{"formula": "cubic In2O3", "case": "tin–vacancy defect pair (Sn_In–Va_O), on In bonded to 6 O at 2.19 Å on average, magnetization 1 μB per cell at charge +2 and 0 μB per cell at charge +1", "xc": "HISS", "remark": "one charge is never the lowest (negative U); the pair isn't bound at some charges; such values missed their lab check", "vertical absorption energy for exciting an electron from the defect at charge +1 to the conduction band [eV]": 1.95}
{"formula": "HfO2", "sg": "Pca21", "case": "In on Hf's site, net spin 1 μB at charge -2 and 0 μB at charge -3", "xc": "DD-r2SCAN", "remark": "one charge is never the lowest (negative U); the same atoms are lower as another defect; such values missed their lab check", "vertical absorption energy for exciting an electron from the defect at charge -3 to the conduction band [eV]": 2.67, "vertical luminescence energy for valence-band hole capture, initial defect charge -3 [eV]": 4.20}
{"formula": "wurtzite AlN", "sg": "P63mc", "case": "Os on Al's site, net spin 3 μB at charge -2 and 2 μB at charge -3", "xc": "HSE06", "remark": "such energies were too low in their lab check", "vertical absorption energy for exciting an electron from the defect at charge -3 to the conduction band [eV]": 1.24, "vertical luminescence energy for valence-band hole capture, initial defect charge -3 [eV]": 4.35}
{"formula": "ordered Hf0.5Zr0.5O2", "sg": "Pc, #7", "case": "aluminum-on-zirconium substitution (Al_Zr), N↑ − N↓ equivalent to 1 μB at q = 0 and 0 μB at q = -1", "xc": "HSE06", "remark": "the same atoms are lower as another defect; the host also self-traps holes; such energies were too low in their lab check", "Franck-Condon photoionization energy for hole release from charge 0 [eV]": 2.54}